First-principles data

| Compound | Symmetry | lab value | Method | Result |
|---|---|---|---|---|
| Ir₃Si₄ | R3̄m | Ir3Si4 (Rh3Si4 type, Pnma): density = 11.36 g/cm³ (powder, X-ray density) | PBEsol | density ρ 10.79 g/cc; mean nearest-neighbour distance 2.402 Å; a-axis length 3.725 Å; unit-cell parameter c 26.47 Å; average nearest-neighbor distance at the 8-coordinate Ir site 2.516 Å |
| SnSi₃Te₈ | C2 | - | r2SCAN | electron effective mass 0.51 mₑ |